We ran r2SCAN meta-GGA on N at the Σ13 (510)[001] symmetric tilt grain boundary in fcc Cu (site of lowest segregation energy, one solute atom per 0.98 nm²) and found that its distance from the N solute to the nearest Cu atom is 1.92 Å, its net atomic charge of the N solute (Bader) is -1.25 e and its Voronoi atomic volume of segregated N is 8.1 Å3.